Within GGA-PBEsol, NiSi4W (R-3m) (under an applied pressure of 2.5 GPa) is found to have a V/N of 14.1 Å3/atom. GePb3Sn2 (P3m1) (under an applied pressure of 6 GPa) was studied in GGA-PBE, where its near-Fermi-level density of states (DOS, window half-width ≈ 0.2 eV) equals 0.162 states/eV per atom. Within r²SCAN, Co3GeIrSi (Pm) (remark: doubtful: it includes the strain energy of another functional's geometry) is found to have an E_form of -0.19 eV per atom. Within GGA-PBE, Ge2Ni2PdRuSi2 (Pm) (under an applied pressure of 5 GPa) is found to have a calculated VBM–CBM gap of 0.00 eV. BSn2Ti6 (P-62m) was studied in WC+SOC, where its calculated VBM–CBM gap equals 0.00 eV. Within MACE-MPA-0 (machine-learned potential), CSi7 (Pm) (-3% strain applied along the [100] axis) is found to have a V/N of 17.3 Å3/atom. TiMoGe2 (P-6m2) (+0.8% biaxial strain in the (0001) plane) was studied in optB88-vdW, where its V/N equals 16.6 Å3/atom. Within LDA (VWN), Ni2Ge (P63/mmc) (at 6 GPa) is found to have a near-Fermi-level density of states (DOS, window half-width ≈ 0.2 eV) of 0.591 states/eV per atom.